Calculated properties

* Ta4AlC3 in P6_3/mmc, No. 194: r2SCAN-L mean density of states in a window of roughly ±0.4 eV centred on EF 0.327 states/eV per atom
* CaLa2BSn in C2/m, No. 12: PBEsol mean density of states in a window of roughly ±0.4 eV centred on EF 0.615 states/eV per atom
* Nb2Mo2S3Se5 in P3m1, No. 156: LDA mean density of states in a window of roughly ±0.4 eV centred on EF 0.418 states/eV per atom
* Sc2Rh5ZnB2 in P4/mbm, No. 127, neutral antisite Rh on the Zn sublattice (Rh_Zn), simulation box of 40 atoms: PBEsol mean density of states in a window of roughly ±0.4 eV centred on EF 0.477 states/eV per atom
* Sr5Ag3 in Fmmm, No. 69: r2SCAN mean density of states in a window of roughly ±0.4 eV centred on EF 0.674 states/eV per atom
* YB6 in Pm-3m, No. 221, Mg substitutional on Y (Mg_Y), 1 out of 8: PBEsol mean density of states in a window of roughly ±0.4 eV centred on EF 0.119 states/eV per atom
* Ti4CuAl5 in P3m1, No. 156, neutral missing Al atom (V_Al) (site 4 of 5), simulation box of 40 atoms: HSE06 mean density of states in a window of roughly ±0.4 eV centred on EF 0.517 states/eV per atom
* YScSe2 in P4/mmm, No. 123: r2SCAN mean density of states in a window of roughly ±0.4 eV centred on EF 0.601 states/eV per atom
* Ti2Ir9Ni in P4/mmm, No. 123: TM mean density of states in a window of roughly ±0.4 eV centred on EF 0.942 states/eV per atom
* FePd4Co2Pt2 in C2/m, No. 12: TASK mean density of states in a window of roughly ±0.4 eV centred on EF 0.793 states/eV per atom, spin polarization P close to the Fermi level -66.14 %, maximum site-projected spin moment 3.454 μ_B
* Ti2NbTaCo4Si4 in Pmm2, No. 25: r2SCAN mean density of states in a window of roughly ±0.4 eV centred on EF 0.795 states/eV per atom
* TaIr in I4_1/amd, No. 141: r2SCAN+rVV10 mean density of states in a window of roughly ±0.4 eV centred on EF 0.515 states/eV per atom
* TaSn4Se10 in P-3m1, No. 164: r2SCAN-L mean density of states in a window of roughly ±0.4 eV centred on EF 0.205 states/eV per atom
* Sc4Rh2CoZn in R-3m, No. 166, Ag substitutional on Rh (Ag_Rh), 1 out of 8: PBEsol mean density of states in a window of roughly ±0.4 eV centred on EF 0.559 states/eV per atom
* Hf2RuRh in Fm-3m, Fe substituting for Rh, 1 in 8: AM05 mean density of states in a window of roughly ±0.4 eV centred on EF 0.721 states/eV per atom, spin polarization P close to the Fermi level 3.33 %, net spin magnetization integrated over the cell 0.938 μ_B, maximum site-projected spin moment 0.884 μ_B
* Ba4SrGaAl5 in P-6m2, No. 187, neutral missing Ba atom (V_Ba) (14-fold site), simulation box of 33 atoms: r2SCAN mean density of states in a window of roughly ±0.4 eV centred on EF 0.690 states/eV per atom
* Pt6AuGa in P4/mmm, No. 123, neutral missing Ga atom (V_Ga), simulation box of 32 atoms: PBEsol mean density of states in a window of roughly ±0.4 eV centred on EF 0.894 states/eV per atom
* Chevrel-phase NaMo6Se8, neutral missing Mo atom (V_Mo), simulation box of 30 atoms: r2SCAN+D3(BJ)-ATM mean density of states in a window of roughly ±0.4 eV centred on EF 0.466 states/eV per atom
* MnFe4Pt2Ni3 in P4mm, No. 99, Cu substitutional on Ni (Cu_Ni) (site 3 of 3), x_Cu = 16.7%: r2SCAN+rVV10 mean density of states in a window of roughly ±0.4 eV centred on EF 0.649 states/eV per atom, spin polarization P close to the Fermi level -56.71 %, net spin magnetization integrated over the cell 37.16 μ_B, maximum site-projected spin moment 3.702 μ_B
* Ru2GaP in P4/mmm, neutral Ga vacancy, 32-atom cell: HSE06 (remark: doubtful: the average over energy may be far from the value at the Fermi level itself, and can even change the other way) mean density of states in a window of roughly ±0.4 eV centred on EF 0.225 states/eV per atom
* W2MoAl in Ama2, No. 40, Nb substitutional on Mo (Nb_Mo), 1 out of 8: HSE12 mean density of states in a window of roughly ±0.4 eV centred on EF 0.281 states/eV per atom
* IrAl6Si2 in P31m, No. 157, neutral missing Al atom (V_Al) (4-fold site), simulation box of 27 atoms: rev-vdW-DF2 mean density of states in a window of roughly ±0.4 eV centred on EF 0.303 states/eV per atom
* La2Pt6PdB in R-3m, Y substituting for La, 1 in 8: HSE06 mean density of states in a window of roughly ±0.4 eV centred on EF 0.426 states/eV per atom
* Nb5Rh in P2/m: r2SCAN+SOC mean density of states in a window of roughly ±0.4 eV centred on EF 0.815 states/eV per atom